Computed values

clean C54-TiSi2(001) slab, surface Ti atom (bonded to 7 Si, and to O of the adsorbate; 0.1 Å below the adsorbate-free surface's top heavy atom) beside reacted NO (split into N (on Si and Ti) and O (on Si and Ti)), coverage 0.64 per nm²
functional: RPBE ΔSCF on r2SCAN+rVV10 geometries
remark: its lab check passed, but had no case like this; the thin slab distorts; the surface is metastable, as it has a lower form; its calibration, in a metal, may not carry over; other products may be lower
Fermi-referenced Ti 2p3/2 XPS binding energy calibrated to a single measured peak: 453.77 eV

pristine TiN (100) facet, surface Ti atom (bonded to 5 N, and to N of the adsorbate; 0.1 Å below the adsorbate-free surface's top heavy atom; one of 2 alike) beside intact adsorbed SiH(NMe2)3, coverage 0.86 per nm²
functional: PBEsol ΔSCF on r2SCAN+rVV10 geometries
remark: its lab check passed, but had no case like this; its calibration, in a metal, may not carry over
Fermi-referenced Ti 2p3/2 XPS binding energy calibrated to a single measured peak: 454.74 eV